First-principles data

antipolar orthorhombic (Pbca) ZrO$_{2}$ co-doped with 3.12 cat.% Mg and 3.12 cat.% Mo, fully relaxed Zr$_{30}$MgMoO$_{64}$ supercell, one special quasi-random structure; DFT (PBEsol) (remark: not checked against measurements); energy relative to the polar orthorhombic Pca2_1 phase -11.0 meV per formula unit
lanthanum and cerium co-doped monoclinic Hf$_{0.5}$Zr$_{0.5}$O$_{2}$ (P21/c) on 6.25% and 3.12% of cation sites respectively, with 1.56% of O sites vacant for charge compensation, fully relaxed Zr$_{15}$Hf$_{14}$La$_{2}$CeO$_{63}$ supercell, one special quasi-random structure; DFT (PBEsol) (remark: not checked against measurements); energy relative to the polar orthorhombic Pca2_1 phase -23.2 meV per formula unit
tetragonal (P42/nmc) HfO2 with Sc on 6.25% of the cation sites and Mo on 3.12% of the cation sites, stress-free, one quasi-random Hf29Sc2MoO64 cell; DFT-LDA (remark: the same calculation in r2SCAN+rVV10 missed its lab check); energy relative to the polar orthorhombic Pca2_1 phase 52.6 meV per formula unit
tetragonal (P42/nmc) Hf0.25Zr0.75O2 with Gd on 12.5% of the cation sites and compensating vacancies on 3.12% of the O sites, stress-free, one quasi-random Zr21Hf7Gd4O62 cell; HSE06 on r2SCAN+rVV10 geometries (remark: the same calculation in r2SCAN+rVV10 missed its lab check; the polar phase is strongly distorted; a more distorted form of the stress-free polar phase is lower); energy relative to the polar orthorhombic Pca2_1 phase -48.3 meV per formula unit